PBEsol on r²SCAN geometries gives an additional Sc atom in porous low-k organosilicate (SiCOH) containing two CH3 groups for every three Si (charge state +1, EF at midgap, averaged over the lowest-energy site of each cell) (remark: not checked against measurements; the glass is a bond-switching model) an E_sol (ref. bulk Sc) of -0.41 eV and a solution energy relative to a free Sc atom of -4.94 eV.